DFT results

* LiAgCu [Imm2, #44]: DFT (r2SCAN) ΔE$_{f}$ -0.02 eV per atom